Crystal & Space group & Case & Functional & Longest C–neighbour distance in the first coordination sphere [Å] & Relative change in the (001) interplanar spacing [%] \\
\hline
Y2C2N4O & C2/c & -0.5% biaxial strain in the (001) plane & DFT-PBE & 1.239 & 0.356 \\